DFT results

monoclinic HfO₂, complex of a lanthanum substitutional on hafnium and a copper interstitial, net charge 0 e; r²SCAN; Bader charge of one O atom 5.7 Å from the defect center: -1.29 e
wurtzite-phase Zn₀.₆₇Mg₀.₃₃O (0001) layer between two grounded Ru (0001) contacts, 8 cation planes thick, ordered alloy with zigzag chains of the rarer cation, hcp Ru strained to fit the film, abrupt single-domain model, planes counted from the interface that the polarization points away from; r²SCAN+rVV10 (remark: not checked against measurements); average cation Bader charge in cation layer 7: 1.40 e; average cation Bader charge in cation layer 8: 1.23 e